With B3LYP, we obtain for GeSiC₂ (R3m) (uniaxial ε_[0001] = +1%, ε⊥ = 0) a computed band-gap energy of 1.79 eV.
With DFT-LDA, we obtain for FeIr₅ (Cmmm) (uniaxial strain ∥ [100]: -1.2%) a computed band-gap energy of 0.00 eV.
Calculations on NaGeCl₃ (R3c) (biaxially strained by +2.25% in the (0001) plane) with DD-r²SCANH yield a computed band-gap energy of 6.70 eV.
With WC, we obtain for ZnCd3As4O14 (C2) a computed band-gap energy of 1.88 eV.
Calculations on TiNbGaAl (Pmmm) (biaxially strained by +1% in the (100) plane) with r²SCAN+SOC yield a computed band-gap energy of 0.00 eV.
Calculations on Sn₃S₂Se₂Te₂ (P3m1) with vdW-DF3-opt1 yield a computed band-gap energy of 0.00 eV.
With HSE06 hybrid DFT, we obtain for CaNiSe₂ (Cmcm) (remark: doubtful) a computed band-gap energy of 0.40 eV.
Calculations on magnesium indium telluride (I4/m) with DFT-LDA yield a computed band-gap energy of 0.64 eV.
With WC, we obtain for aluminum nitride (F4̄3m) (shear strain of +1.2% between the [001] and [110] directions) a computed band-gap energy of 3.17 eV. In experiments on unstrained AlN (zincblende, F-43m), the band gap is 5.34 eV.
Calculations on SrAg₂PbCl₆ (R3̄) (at p = 4.5 GPa) with DFT-LDA yield a computed band-gap energy of 2.89 eV.
Calculations on ZnN₆ (C2) with HSE06 hybrid DFT yield a computed band-gap energy of 5.26 eV.
Calculations on strontium peroxide (Cmcm) (biaxially strained by -1% in the (001) plane) with HSE06 hybrid DFT yield a computed band-gap energy of 4.45 eV.